compound  system  method  remark  result
the reaction Si2Cl6* → SiCl2SiCl3* + Cl* on Ni/Si-terminated NiSi(111) precovered with 1.9 acac per nm²  1.54 nm² cell, acac: acetylacetonate  harmonic transition-state theory on RPBE//rev-vdW-DF2  may be too fast, as any rise to the separated fragments isn't counted; the reactant is unbound in this method, so this means little  log10 of the forward rate constant in s⁻¹ (200 °C) -2.8; log10 of the forward rate constant in s⁻¹ (300 °C) -0.3; log10 of the forward rate constant in s⁻¹ (400 °C) 1.5
elementary step CH₃C(CH₃)CH₃* + * → CH₃C(CH₂)CH₃* + H* on NiAl(100) with Al termination  -  harmonic transition-state theory on rev-vdW-DF2  this method missed its lab check on barriers  log10 of the forward rate constant in s⁻¹ (200 °C) 3.0; log10 of the forward rate constant in s⁻¹ (300 °C) 4.6; log10 of the forward rate constant in s⁻¹ (400 °C) 5.8; log10 of the backward rate constant in s⁻¹ (300 °C, per site at unit coverages) -0.2